DFT results

According to RPBE//r2SCAN+rVV10, the etch step (*Si)(*SiH)2SiBr + HF(g) → (*Si)(*SiH)SiBrF + *SiH2 (HF breaking the Si-Si chain bond) on H-Si(110) surface with each top Si atom singly terminated (1.25 nm² cell) (remark: r2SCAN+rVV10 missed its lab check on barriers) has an activation barrier (from the adsorbed state) of 2.41 eV, a transition-state energy (relative to the separated reactants) of 2.33 eV and a reverse barrier of 1.46 eV.

At the ωB97M-V//r2SCAN+rVV10 level, the reaction O-SiHMe2* + H2O → O-SiMe2(OH)* + H2 (co-reactant's ligand exchange; following O-H* + SiH2Me2 → O-SiHMe2* + H2; the grafted Si is bonded to one O of the surface) on a-SiO$_2$ with 4.1 OH/nm² (1.45 nm² cell) (remark: r2SCAN+rVV10 missed its lab check on barriers; one patch of a glass that a learned potential made) shows an activation barrier (from the adsorbed state) of 1.49 eV, a transition-state energy (relative to the separated reactants) of 0.99 eV and a reverse barrier (from the adsorbed products) of 2.29 eV.